formula & symmetry & method & result \\
\hline
TiVFe2 & Fm-3m & r2SCAN meta-GGA & states at the Fermi level 0.65 per eV per atom \\
TaY$_6$O$_{12}$ & R$\bar{3}$ & r2SCAN meta-GGA & field gradient Vzz (Y) -8.19 ×10²¹ V/m²; field gradient's asymmetry (Y) 0.67; field gradient Vzz (Ta) 25.7 ×10²¹ V/m²; field gradient's asymmetry (Ta) 0.32; quadrupole coupling size (Ta) 1974 MHz; highest NQR line (Ta) 419 MHz \\